compound; system; functional; E_vac − E_CBM [eV]
P; 2D slab, -0.8% biaxial strain in its plane; vdW-DF-C09; 4.34